adsorbed Ru(CO)₄ on Ru(0001) with preadsorbed O at 5.0 atoms/nm² (1.59 nm² cell) was studied in rev-vdW-DF2 (remark: this method missed its lab check on clean surfaces; a ligand is bound by another atom than usual; an adsorbed state may be short-lived; it may split as it lands; the clean surface's cell may differ in width), where its coverage-induced change in adsorption energy from the clean surface (positive if weaker) equals 0.69 eV.